wurtzite copper(I) iodide was studied in DFT-r2SCAN, where its elastic shear modulus equals 16 GPa and its E equals 42 GPa. Within DFT-r2SCAN, Cu<sub>3</sub>ScSe<sub>3</sub> (R-3) (remark: the crystal is unstable) is found to have a decomposition energy for Se(s) loss of 0.31 eV per Se atom. Within PBEsol+DMFT at 600 K with a fixed double counting, paramagnetic, L21 Cu<sub>2</sub>TiIn is found to have an energy gap from paramagnetic DMFT of 0.0 eV, a ratio of the DMFT effective mass to the band mass of 1.23, a linear specific-heat coefficient γ (DMFT, per f.u.) of 5.5 mJ/(mol K²), a maximum instantaneous local moment along a single axis (DMFT) of 1.69 Bohr magnetons and a largest screened local moment along one axis from paramagnetic DMFT of 0.21 Bohr magnetons. Within DFT-r2SCAN, AuAsO<sub>4</sub> (C2/c) is found to have a density ρ of 6.06 g cm⁻³, an energy relative to competing phases of -45 meV per atom and an E<sub>coh</sub> of 3.75 eV atom⁻¹. Within DFT-r2SCAN, BiInS<sub>2</sub> (Cmcm) is found to have a density ρ of 6.20 g cm⁻³, an energy relative to competing phases of 188 meV per atom, an E<sub>coh</sub> of 3.03 eV atom⁻¹ and a total DOS at the Fermi energy of 0.08 per eV per atom. Ba<sub>2</sub>ScO<sub>4</sub> (I4/mmm) was studied in DFT-r2SCAN, where its density ρ equals 5.48 g cm⁻³, its energy relative to competing phases equals 55 meV per atom, its E<sub>coh</sub> equals 5.77 eV atom⁻¹ and its total DOS at the Fermi energy equals 0.61 per eV per atom. In the lab, CrB (orthorhombic, Cmcm) shows a formation enthalpy of -75.4 kJ/mol. tetragonal chromium monoboride was studied in DFT-r2SCAN, where its enthalpy of formation equals -0.42 eV atom⁻¹. Within DFT-r2SCAN, rubidium tetrathioarsenate (I-43m) is found to have an enthalpy of formation of -1.01 eV atom⁻¹.